In the lab, PrCoO3 (perovskite, Pnma) shows a density of 7.575 g/cm³ (from unit-cell volume). We ran r2SCAN+U on PrCoO3 [R-3c] and found that its mass density is 7.50 g/cm³ and its energy relative to competing phases is -33 meV per atom.
When V3NiSb4 [Cmcm] is calculated with DFT (r2SCAN), the mass density is 7.22 g/cm³, the energy relative to competing phases is 45 meV per atom, the atomisation energy per atom is 3.83 eV per atom and the DOS at the Fermi level is 0.10 per eV per atom.
We ran r2SCAN+rVV10 on KNi2Co2Se4 [I-4m2] and found that its mass density is 5.60 g/cm³, its atomisation energy per atom is 3.95 eV per atom and its DOS at the Fermi level is 0.376 per eV per atom.
We ran DFT (r2SCAN) on corundum-type Mg4Ta2O9 [P-3c1] and found that its mass density is 6.20 g/cm³, its energy relative to competing phases is -28 meV per atom and its atomisation energy per atom is 6.32 eV per atom.
When Ba3In2O4Te2 [Amm2] is calculated with r2SCAN+rVV10, the mass density is 5.74 g/cm³, the energy relative to competing phases is 191 meV per atom and the atomisation energy per atom is 4.59 eV per atom.
When LiRhB [Fddd] is calculated with DFT (r2SCAN), the mass density is 5.51 g/cm³, the energy relative to competing phases is 191 meV per atom, the atomisation energy per atom is 4.73 eV per atom and the DOS at the Fermi level is 0.28 per eV per atom.
We ran r2SCAN+rVV10 on RbYS4 [P4/nbm] and found that its mass density is 3.50 g/cm³, its energy relative to competing phases is -4 meV per atom and its atomisation energy per atom is 4.37 eV per atom.
We ran r2SCAN+rVV10 on RbAu2Br6Cl [Cc] (no spin) and found that its mass density is 5.32 g/cm³ and its atomisation energy per atom is 2.46 eV per atom.
We ran DFT (r2SCAN) on TiRh2Be [P4/mmm] and found that its mass density is 8.57 g/cm³, its energy relative to competing phases is 47 meV per atom, its atomisation energy per atom is 5.65 eV per atom and its DOS at the Fermi level is 0.27 per eV per atom.
When Y2CoAlO6 [P21/c] is calculated with DFT-PBE, the mass density is 5.71 g/cm³, the energy relative to competing phases is 36 meV per atom and the atomisation energy per atom is 6.34 eV per atom.
When Rb2KAu7 [P-3m1] is calculated with DFT (r2SCAN), the mass density is 10.02 g/cm³, the energy relative to competing phases is 28 meV per atom, the atomisation energy per atom is 2.92 eV per atom and the DOS at the Fermi level is 0.29 per eV per atom.
We ran DFT (r2SCAN) on Sr2ZrCl8 [P-1] and found that its mass density is 2.83 g/cm³, its energy relative to competing phases is 29 meV per atom and its atomisation energy per atom is 4.27 eV per atom.
We ran DFT (r2SCAN) on HfIrAs [Pnma] and found that its mass density is 15.11 g/cm³, its energy relative to competing phases is 131 meV per atom, its atomisation energy per atom is 6.32 eV per atom and its DOS at the Fermi level is 0.13 per eV per atom.
We ran r2SCAN+rVV10 on Sr2HfGeO6 [P4/mbm] and found that its mass density is 7.09 g/cm³, its energy relative to competing phases is 39 meV per atom and its atomisation energy per atom is 6.29 eV per atom.
We ran DFT-PBE on tetragonal La4Co3O10 and found that its mass density is 7.22 g/cm³, its energy relative to competing phases is 64 meV per atom, its atomisation energy per atom is 6.09 eV per atom and its DOS at the Fermi level is 0.59 per eV per atom.
We ran DFT (r2SCAN) on Ti3CrC4 [Pm-3m] and found that its mass density is 5.15 g/cm³, its energy relative to competing phases is 78 meV per atom, its atomisation energy per atom is 6.66 eV per atom and its DOS at the Fermi level is 0.73 per eV per atom.